DFT results

hybrid DFT (HSE06) gives Ge5SSe3Te in R3m a theoretical smallest direct gap of 0.852 eV and a hole mass (harmonic mean over directions) of 0.377 m_e.